1. HfNi2Ge [Fm-3m, #225]: DFT (r2SCAN) net spin moment 0.00 Bohr magnetons per atom